Simulation summary

DFT-r2SCAN gives the V8Cr(100) surface (I4/mmm, #139) (17.7 Å film) a density of electronic states g(E) within roughly 0.2 eV on either side of the Fermi level of 1.256 states/eV per atom.
DFT-PBEsol gives the PrFe2Si2(101) surface (I4/mmm, #139) (7.3 Å film) an E_vac − E_F of 4.7 eV.
r2SCAN+D3(BJ)-ATM predicts that a neutral Sc monovacancy (V(Sc)) (next to 4 Hf and 8 Zr) in ordered ScHf0.5Zr2Ti0.5 (P4/mmm, #123) (32-atom cell, from the pure elements) has a formation energy E_f of 2.5 eV.
DFT (LDA) predicts that the BeH2(110) surface (I-42d, #122) (8.3 Å film) (remark: doubtful: it includes the strain energy of another functional's geometry) has a surface energy per unit area of 1.1 J/m².
DFT-r2SCAN predicts that the (100) surface of MnPt7Si2 (I4/mmm) (3.9 Å film) (remark: not the ground state) has an E_vac − E_F of 5.1 eV.
DFT-r2SCAN predicts that a neutral Sr self-interstitial (Sr(i)) in Sr4RuFeO8 (Cmmm, #65) (28-atom cell) has a density of electronic states g(E) within roughly 0.4 eV on either side of the Fermi level of 0.158 states/eV per atom, a degree of spin polarisation around E_F of -97.99 %, a total spin moment per cell of 14 μ_B and a highest spin magnetic moment among all atomic sites of 3.850 μ_B.
PET-OMat-S (machine-learned potential) gives ordered Ni3Sn0.5Ge0.5Se4 (Imm2, #44) a cell volume per atom of 21 Å3/atom.
DFT-r2SCAN predicts that O-site N (N(O)) (site 2 of 6) in MgScTaO5 (Amm2, #38) (1 in 30) has a substitution energy E_sub of 5.3 eV.
rVV10 predicts that a 2D sheet of GeAs2Te4 (R-3m, #166) (2 layers) has an energy of cleavage of 0.5 J/m².
DFT-r2SCAN predicts that HgZn4S2Se3 (Cm) has a lattice parameter a of 6.920 Å, a b-axis lattice constant of 4.001 Å, a c of 16.56 Å, a mass density of 5.582 g/cm3, an average nearest-neighbor distance of 2.405 Å and an average distance d_avg from Zn to the 4 nearest atoms of 2.428 Å.
DFT-PBEsol predicts that Ca3Pd2Ag (P4/mmm, #123) has a cell volume per atom of 22 Å3/atom.
DFT-HSE06 predicts that Te substituting for Se in Cs2NbSeCl5 (I4mm) (1 in 4) (remark: doubtful: it includes the strain energy of another functional's geometry) has a substitution energy E_sub of 0.9 eV.